Simulation summary

Calculations on the N–N complex (N(O)–N(O)) in MgO (charge -1, spin 1/2, about D2h symmetry, nucleus: Mg with 2 N at 2.09 to 2.10 Å and 4 O at 2.11 to 2.16 Å, 2.09 Å from the atom with the most spin, mean of 2 alike) with PBEsol on HSE06 geometries (remark: the isotropic part lacks core polarization) yield an isotropic HFCC of magnesium-25 of 5.78 MHz and a b(²⁵Mg) = (A∥ − a)/2 of -0.70 MHz.